We ran PBEsol on Sc2MoO6 [I-42m, #121] and found that its energy of formation is -2.89 eV per atom.

When ordered Ba0.5Ca0.5YO4 [Cm, #8] is calculated with PBEsol, the energy of formation is -2.43 eV per atom.

When ordered Ga0.2Al0.8P0.8As0.2 [R3m, #160] (+3.6% [0001]/[11-20] shear strain) is calculated with revPBE0, the computed smallest direct gap is 3.477 eV and the median energy of the optical transitions is 6.404 eV.

We ran MACE-MPA-0 (machine-learned potential) on NaSrGeNbO6 [F-43m, #216] and found that its lowest optical phonon at the zone centre (negative if imaginary) is -80.37 cm⁻¹.